zinc-blende gallium antimonide (space group F4̄3m, cubic), substitutional copper impurity at the gallium site (Cu_Ga), 1E20 defects/cc, defect charge -2, free-carrier scattering off
functional: PBEsol (partly with r²SCAN force constants) + T-matrix and Boltzmann transport
remark: the same calculation in r2SCAN missed its lab check on dopants that give free carriers; the defect's scattering is probably a little low; the host's gap nearly or wholly closes in this functional
lattice thermal conductivity at 200 K: 36.8 W/(m K)
lattice thermal conductivity at 400 K: 17.7 W/(m K)
lattice thermal conductivity at 600 K: 10.9 W/(m K)

zinc-blende GaAs (space group F-43m), interstitial Ti, charge +1, 3 unpaired electrons, no free-carrier scattering, 1e20 defects/cm³
functional: PBEsol (partly with r²SCAN force constants) + T-matrix and Boltzmann transport
remark: the same calculation in r2SCAN missed its lab check on dopants that give free carriers; the defect's scattering is probably a little low; leaves out scattering by the defect's spin or reorientation
lattice thermal conductivity at 200 K: 35.0 W/(m K)
lattice thermal conductivity at 400 K: 18.7 W/(m K)
lattice thermal conductivity at 600 K: 12.7 W/(m K)

cassiterite (tin dioxide), lithium interstitial (Liᵢ), direction-averaged, q = +1, n_def = 1e20 cm⁻³, carrier-phonon scattering not included
functional: r²SCAN + T-matrix and Boltzmann transport
remark: this method missed its lab check on dopants that give free carriers; the defect's scattering is probably a little low
lattice thermal conductivity at 200 K: 62.5 W/(m K)
lattice thermal conductivity at 400 K: 29.3 W/(m K)
lattice thermal conductivity at 600 K: 19.1 W/(m K)

cubic boron nitride, silicon interstitial (Siᵢ), 1E20 defects/cc, defect charge +2, free-carrier scattering off
functional: PBEsol (partly with r²SCAN force constants) + T-matrix and Boltzmann transport
remark: the same calculation in r2SCAN missed its lab check on dopants that give free carriers; the defect's scattering is probably a little low; from a small supercell, whose images affect the defect strongly
lattice thermal conductivity at 200 K: 324 W/(m K)
lattice thermal conductivity at 400 K: 212 W/(m K)
lattice thermal conductivity at 600 K: 192 W/(m K)

cubic boron arsenide (space group F4̄3m, cubic), phosphorus interstitial (Pᵢ), 1E20 defects/cc, defect charge +1, free-carrier scattering off
functional: PBEsol (partly with r²SCAN force constants) + T-matrix and Boltzmann transport
remark: the same calculation in r2SCAN missed its lab check on dopants that give free carriers; from a small supercell, whose images affect the defect strongly
lattice thermal conductivity at 200 K: 92.7 W/(m K)
lattice thermal conductivity at 400 K: 75.4 W/(m K)
lattice thermal conductivity at 600 K: 65.4 W/(m K)

wurtzite gallium nitride (space group P6₃mc, hexagonal), substitutional bismuth impurity at the gallium site (Bi_Ga), direction-averaged, q = +2, n_def = 1e20 cm⁻³, carrier-phonon scattering not included
functional: r²SCAN + T-matrix and Boltzmann transport
remark: this method missed its lab check on dopants that give free carriers; the defect's scattering is probably a little low
lattice thermal conductivity at 200 K: 122 W/(m K)
lattice thermal conductivity at 400 K: 73.8 W/(m K)
lattice thermal conductivity at 600 K: 55.7 W/(m K)

ZB indium arsenide, substitutional hydrogen impurity at the arsenic site (H_As), q = 0, H displaced into an interstitial–vacancy-like geometry, n_def = 1 × 10²⁰ cm⁻³
functional: HSE06 (partly with r²SCAN force constants) + T-matrix and Boltzmann transport
remark: the same calculation in r2SCAN missed its lab check; from a small supercell, whose images affect the defect strongly
lattice thermal conductivity at 200 K: 14.0 W/(m K)
lattice thermal conductivity at 400 K: 8.56 W/(m K)
lattice thermal conductivity at 600 K: 6.25 W/(m K)

monoclinic HfO2 (space group P21/c), As on Hf's site, charge +1, no free-carrier scattering, 1e20 defects/cm³, averaged over directions
functional: PBEsol (partly with r²SCAN force constants) + T-matrix and Boltzmann transport
remark: the same calculation in r2SCAN missed its lab check on dopants that give free carriers; the defect's scattering is probably a little low; the host's anharmonic force constants fit less well than usual
lattice thermal conductivity at 200 K: 16.9 W/(m K)
lattice thermal conductivity at 400 K: 8.49 W/(m K)
lattice thermal conductivity at 600 K: 5.88 W/(m K)

beta-gallium(III) oxide (space group C2/m, monoclinic), substitutional manganese impurity at the gallium site (Mn_Ga), Ga octahedral site, q=+1, 3 unpaired spins, no phonon scattering by free carriers, 1E20 cm-3, average over directions
functional: HSE06 (partly with r²SCAN force constants) + T-matrix and Boltzmann transport
remark: the same calculation in r2SCAN missed its lab check on dopants that give free carriers; the defect's scattering is probably a little low; leaves out scattering by the defect's spin or reorientation
lattice thermal conductivity at 200 K: 25.4 W/(m K)
lattice thermal conductivity at 400 K: 11.3 W/(m K)
lattice thermal conductivity at 600 K: 7.37 W/(m K)

zinc-blende ZnSe, substitutional aluminum impurity at the zinc site (Al_Zn), 1E20 defects/cc, defect charge +1, free-carrier scattering off
functional: HSE06 (partly with r²SCAN force constants) + T-matrix and Boltzmann transport
remark: the same calculation in r2SCAN missed its lab check on dopants that give free carriers; the defect's scattering is probably a little low
lattice thermal conductivity at 200 K: 23.2 W/(m K)
lattice thermal conductivity at 400 K: 11.2 W/(m K)
lattice thermal conductivity at 600 K: 7.06 W/(m K)

wurtzite zinc oxide, substitutional cerium impurity at the zinc site (Ce_Zn), direction-averaged, q = +2, n_def = 1e20 cm⁻³, carrier-phonon scattering not included
functional: r²SCAN + T-matrix and Boltzmann transport
remark: this method missed its lab check on dopants that give free carriers; the defect's scattering is probably a little low
lattice thermal conductivity at 200 K: 29.9 W/(m K)
lattice thermal conductivity at 400 K: 17.9 W/(m K)
lattice thermal conductivity at 600 K: 12.7 W/(m K)

diamond cubic Si (space group Fd-3m), Cl on Si's site, charge +2, 1 unpaired electron, no free-carrier scattering, 1e20 defects/cm³
functional: r²SCAN + T-matrix and Boltzmann transport
remark: this method missed its lab check on dopants that give free carriers; leaves out scattering by the defect's spin or reorientation; rough, as an atom is too loosely held to be harmonic; its structure depends on the supercell's size
lattice thermal conductivity at 200 K: 54.6 W/(m K)
lattice thermal conductivity at 400 K: 38.5 W/(m K)
lattice thermal conductivity at 600 K: 30.0 W/(m K)

diamond (carbon), substitutional selenium atom (Se_C), q = +1, S = 1/2, n_def = 1 × 10²⁰ cm⁻³, no scattering by free electrons or holes
functional: PBEsol (partly with r²SCAN force constants) + T-matrix and Boltzmann transport
remark: the same calculation in r2SCAN missed its lab check on dopants that give free carriers; leaves out scattering by the defect's spin or reorientation; from a small supercell, whose images affect the defect strongly
lattice thermal conductivity at 200 K: 431 W/(m K)
lattice thermal conductivity at 400 K: 333 W/(m K)
lattice thermal conductivity at 600 K: 325 W/(m K)

cubic indium phosphide (space group F4̄3m, cubic), substitutional barium impurity at the indium site (Ba_In), 1E20 defects/cc, defect charge -1, free-carrier scattering off
functional: r²SCAN + T-matrix and Boltzmann transport
remark: this method missed its lab check on dopants that give free carriers; the defect's scattering is probably a little low; rough, as an atom is too loosely held to be harmonic; its structure depends on the supercell's size
lattice thermal conductivity at 200 K: 23.2 W/(m K)
lattice thermal conductivity at 400 K: 14.9 W/(m K)
lattice thermal conductivity at 600 K: 11.0 W/(m K)

wurtzite aluminum nitride, substitutional cobalt impurity at the aluminum site (Co_Al), charge state +1, 5 unpaired electrons, free-carrier scattering neglected, defect concentration 1 × 10²⁰ cm⁻³, directionally averaged
functional: HSE06 (partly with r²SCAN force constants) + T-matrix and Boltzmann transport
remark: the same calculation in r2SCAN missed its lab check on dopants that give free carriers; the defect's scattering is probably a little low; leaves out scattering by the defect's spin or reorientation
lattice thermal conductivity at 200 K: 308 W/(m K)
lattice thermal conductivity at 400 K: 142 W/(m K)
lattice thermal conductivity at 600 K: 95.5 W/(m K)